Computed values

r²SCAN predicts that scheelite-type ZrSiO₄ has a ΔH_f of -3.36 eV per atom. In the lab, ZrSiO4 (phase not stated) shows a formation enthalpy of -2033.4 kJ/mol, or -3.5125 eV/atom (298 K).
DD-r²SCANH with spin-orbit coupling predicts that Na2MoO4 [Fd-3m] has a calculated VBM–CBM gap of 8.01 eV. In the lab, it shows an optical gap of 4.57 eV (absorption edge from [F(R)hv]^2 plot, UV-Vis diffuse reflectance).
r²SCAN predicts that a neutral vacant Cu site in VCu₃Se₄ [Pmn2₁] has a ΔM_tot per vacancy of 0.00 Bohr magnetons.
r²SCAN+rVV10 gives Zn₄Nd₅Cl₂ [I4/mmm] a V/N of 23.9 Å^3/atom.